DFT results

SbP5 [Cm]; r²SCAN + spin-orbit coupling; spin-splitting energy ΔE (VB) 34 meV; conduction-electron spin splitting 3 meV; k-linear conduction-band spin-splitting coefficient 0.15 eV Å